First-principles data

Calculations on a beryllium dopant on an aluminum site in zinc-blende aluminium arsenide [F-43m] (defect charge of -1) with DFT (r2SCAN) yield a Bader charge of As (mean over 4 atoms 2.3 Å from the defect's centre) of -1.99 e, a Bader charge of Al (mean over 3 atoms 3.9 Å from the defect's centre) of 1.98 e and a Bader charge of Al (mean over 9 atoms 4.0 Å from the defect's centre) of 1.99 e.
With hybrid DFT (HSE06), we obtain for S on As's site next to a vacancy of Ga in zinc-blende GaAs [F-43m] (charge -1, spin 1/2, about Cs symmetry, nucleus: Ga with 4 As at 2.43 to 2.48 Å, 2.43 Å from the atom with the most spin, mean of 2 alike) (remark: rough, as it's sensitive to the k-mesh; the isotropic part lacks core polarization) a principal ⁶⁹Ga hyperfine value (smallest in size) of -30.2 MHz, a principal ⁶⁹Ga hyperfine value (middle in size) of -36.1 MHz and a principal ⁶⁹Ga hyperfine value (largest in size) of -37.9 MHz.
With DD-r2SCAN, we obtain for a tantalum dopant on a hafnium site adjacent to a calcium dopant on a hafnium site in baddeleyite-type hafnium(IV) oxide (ground-state structure at each charge state q) (remark: the pair may not be bound; the supercell may bias an open shell's anisotropy; not checked against measurements) a slope of the formation energy with tensile biaxial strain in the (001) plane (charge -3, Fermi level at the valence band top) of -252 meV/% and a slope of the formation energy with tensile strain under uniaxial stress along [100] (charge -3, Fermi level at the valence band top) of -201 meV/%.
Calculations on the reaction SiH2I2* → SiH2I* + I* on Si-terminated Mo3Si(110) precovered with 3.7 N(CH3)2 per nm² (1.35 nm² cell) with rev-vdW-DF2 (remark: not checked against measurements; the layer rearranges into a higher form than its reference, and a lower one may exist; the search may have missed a lower arrangement of the layer) yield a reaction energy (each species adsorbed separately) of -0.56 eV.